[r²SCAN] ScCrRh4In2 (space group P4/mmm): Bader volume averaged over Sc sites = 9.8 Å³, Bader volume averaged over Cr sites = 10.9 Å³, Bader volume averaged over Rh sites = 18.8 Å³, Bader volume averaged over In sites = 15.2 Å³
[r²SCAN] Ba2SrMoO6 (space group P21/c): Bader volume averaged over Ba sites = 23.7 Å³, Bader volume averaged over Sr sites = 15.5 Å³, Bader volume averaged over Mo sites = 8.4 Å³, Bader volume averaged over O sites = 14.4 Å³
[r2SCAN+rVV10] CdSb2F8 (space group C2/m): Bader volume averaged over Cd sites = 14.4 Å³, Bader volume averaged over Sb sites = 17.8 Å³, Bader volume averaged over F sites = 14.6 Å³
[r²SCAN] Zr3AuP (space group Cmcm): Bader volume averaged over Zr sites = 16.5 Å³, Bader volume averaged over Au sites = 30.2 Å³, Bader volume averaged over P sites = 23.4 Å³
[r²SCAN] Pd2CuAu3In3 (space group P-62m): Bader volume averaged over Pd sites = 17.7 Å³, Bader volume averaged over Cu sites = 11.7 Å³, Bader volume averaged over Au sites = 20.3 Å³, Bader volume averaged over In sites = 16.2 Å³
[r²SCAN] Cu4AgAu5 (space group P4/mmm): Bader volume averaged over Cu sites = 10.9 Å³, Bader volume averaged over Ag sites = 15.8 Å³, Bader volume averaged over Au sites = 18.3 Å³
[r2SCAN+rVV10] KAgScCl5 (space group C2/c): Bader volume averaged over K sites = 21.9 Å³, Bader volume averaged over Ag sites = 23.5 Å³, Bader volume averaged over Sc sites = 9.7 Å³, Bader volume averaged over Cl sites = 31.2 Å³
[r²SCAN] Ba3Ag4Sn2 (space group C2/m): Bader volume averaged over Ba sites = 30.0 Å³, Bader volume averaged over Ag sites = 30.7 Å³, Bader volume averaged over Sn sites = 38.4 Å³